Calculated properties

We ran r²SCAN on a neutral Ru vacancy (site 2 of 2) in Al1 Bi1 O6 Ru2 (R3, #146) (cell size N_atoms = 40) and found that its density of states within about 0.4 eV of the Fermi level is 0.263 states/eV per atom, its spin polarisation near the Fermi level is -82.64 %, its net spin moment of the cell is 10 μB and its largest spin moment on one atom is 1.107 μB. We ran r2SCAN+D3(BJ) on an Y-on-Hf substitution in Hf1 Te6 Ti1 Zr1 (P3m1, #156) (1 out of 4) and found that its density of states within about 0.4 eV of the Fermi level is 0.308 states/eV per atom. We ran r²SCAN on a Sn-on-W substitution (site 1 of 2) in N7 Ta3 W4 (P-6m2, #187) (8.33% Sn doping) and found that its density of states within about 0.4 eV of the Fermi level is 0.294 states/eV per atom. When MgNiIn5 (P4/mmm) is calculated with r2SCAN+SOC, the density of states within about 0.4 eV of the Fermi level is 0.402 states/eV per atom. We ran GGA-PBEsol on a neutral Zn-on-Zr antisite defect in Hf1 Zn4 Zr1 (F-43m, #216) (cell size N_atoms = 24) and found that its density of states within about 0.4 eV of the Fermi level is 0.743 states/eV per atom. We ran r2SCAN+SOC on Ba4 O12 Sn3 Sr1 (Im-3m, #229) and found that its density of states within about 0.4 eV of the Fermi level is 0.777 states/eV per atom. When a Se-on-Te substitution (site 3 of 3) in monoclinic TaTe2 (C2/m, #12) (1 out of 18) is calculated with vdW-DF-cx, the density of states within about 0.4 eV of the Fermi level is 0.400 states/eV per atom. When Ca1 La1 N4 (C2, #5) is calculated with DFT-LDA, the density of states within about 0.4 eV of the Fermi level is 0.434 states/eV per atom. We ran r²SCAN on a Ge-on-Bi substitution in Bi2 Rh1 Zr6 (P-62m, #189) (1 out of 6) and found that its density of states within about 0.4 eV of the Fermi level is 0.806 states/eV per atom. When a Ti-on-Mn substitution in full-Heusler MnCu2In (1 out of 8) is calculated with r2SCAN+rVV10, the density of states within about 0.4 eV of the Fermi level is 0.376 states/eV per atom, the spin polarisation near the Fermi level is -1.85 % and the largest spin moment on one atom is 4.075 μB. When Bi1 Pd5 Se1 (P4/mmm, #123) is calculated with TM, the density of states within about 0.4 eV of the Fermi level is 0.634 states/eV per atom. We ran HSE on a neutral P vacancy in P1 Pb3 Zr5 (P6_3/mcm, #193) (cell size N_atoms = 36) and found that its density of states within about 0.4 eV of the Fermi level is 0.461 states/eV per atom. We ran mBEEF on a neutral Zr vacancy (site 1 of 3) in Zr5Ag (P4/mmm) (24-atom cell) and found that its density of states within about 0.4 eV of the Fermi level is 1.069 states/eV per atom. When a Cs-on-Ba substitution in Ba1 Ga1 Zn1 (P6_3/mmc, #194) (1 out of 8) is calculated with vdW-DF2, the density of states within about 0.4 eV of the Fermi level is 0.838 states/eV per atom. When Ag1 Br3 Cl1 Rb2 (Amm2, #38) is calculated with r²SCAN, the density of states within about 0.4 eV of the Fermi level is 0.340 states/eV per atom. When a Pd-on-Ru substitution in Ge2 Ru1 V5 (P-4m2, #115) (1 out of 4) is calculated with OFR2, the density of states within about 0.4 eV of the Fermi level is 0.660 states/eV per atom. When Al5 Mo1 Ru6 (Immm, #71) is calculated with r²SCAN, the density of states within about 0.4 eV of the Fermi level is 0.496 states/eV per atom. We ran GGA-PBEsol on a Fe-on-Al substitution (next to 8 Al and 4 Ti) in Ag1 Al5 Ti2 (P4/mmm, #123) (1 out of 20) and found that its density of states within about 0.4 eV of the Fermi level is 0.491 states/eV per atom, its spin polarisation near the Fermi level is -9.36 %, its net spin moment of the cell is 1.869 μB and its largest spin moment on one atom is 1.930 μB. We ran rev-vdW-DF2 on In1 Pd12 Sb3 (P4/mmm, #123) and found that its density of states within about 0.4 eV of the Fermi level is 0.475 states/eV per atom. When Bi substituting for Y (12-fold site) in YSi3 (I4/mmm) (1 in 8) is calculated with GGA-PBEsol, the density of states within about 0.4 eV of the Fermi level is 0.392 states/eV per atom. When a neutral Cu-on-Pt antisite defect in Al1 Cu2 Pt1 (C2/m, #12) (cell size N_atoms = 36) is calculated with HSE, the density of states within about 0.4 eV of the Fermi level is 0.241 states/eV per atom. We ran optB88-vdW on Ta2Nb3Ru (Cmmm) and found that its density of states within about 0.4 eV of the Fermi level is 0.770 states/eV per atom. We ran HSE on Co10 Cu1 Ni1 (P3m1, #156) and found that its density of states within about 0.4 eV of the Fermi level is 0.360 states/eV per atom, its spin polarisation near the Fermi level is -43.27 % and its largest spin moment on one atom is 2.075 μB. When a neutral As vacancy in As2 Fe1 Nb6 (P31m, #157) (cell size N_atoms = 27) is calculated with rMGGAC, the density of states within about 0.4 eV of the Fermi level is 0.663 states/eV per atom.